Within r2SCAN+U, Tl2NpO2F4 (C2/m, #12) is found to have an electric field gradient V_zz at Tl of -4.06 ×10²¹ V/m², an EFG asymmetry parameter η at the Tl site of 0.44, an electric field gradient V_zz at O of 3.34 ×10²¹ V/m², an EFG asymmetry parameter η at the O site of 0.13, an unsigned quadrupole coupling constant (QCC) of O of 2.07 MHz and a highest O NQR frequency of 0.618 MHz.